Simulation summary

At the HSE level, InSnSb (F-43m) shows an enthalpy of formation of 0.24 eV per atom.
At the PET-OMAD-S (machine-learned potential) level, ordered AgGaS₀.₅Te₁.₅ (P1, #1) (P1 order with 58% unlike pairs) shows an enthalpy of formation of -0.23 eV per atom.
According to rVV10, W₆S₃O (Amm2, #38) has an enthalpy of formation of -0.22 eV per atom.
According to BEEF-vdW, MgSnSe2 (P4/mmm) has an enthalpy of formation of -0.75 eV per atom.
At the WC level, CrMnPt₆ (P4/mmm, #123) (remark: doubtful: it includes the strain energy of another functional's geometry) shows an enthalpy of formation of -0.30 eV per atom.
According to rMS-RPBEl, MnPtCo₃Ni₃ (Amm2, #38) (remark: doubtful: it includes the strain energy of another functional's geometry) has an enthalpy of formation of -0.08 eV per atom.
At the GGA-PBEsol level, CrMg₆ (Fm3̄m, #225) (remark: not the ground state) shows an enthalpy of formation of 0.31 eV per atom.
According to HSE, ScAgZn₄ (P6₃mc, #186) has an enthalpy of formation of -0.20 eV per atom.
At the r²SCAN level, CaRh₃Ge₂ (P6/mmm, #191) shows an enthalpy of formation of -0.76 eV per atom.
According to r2SCAN+D3(BJ), Sb2SSe2 (R3m) has an enthalpy of formation of -0.27 eV per atom.
At the WC level, ordered In₀.₅Al₀.₂₅Ga₀.₂₅P₀.₅As₀.₅ (P1, #1) (remark: doubtful: it includes the strain energy of another functional's geometry) shows an enthalpy of formation of -0.30 eV per atom.
According to GGA-PBEsol, Mo₆SnPb (Pm3̄, #200) has an enthalpy of formation of 0.18 eV per atom.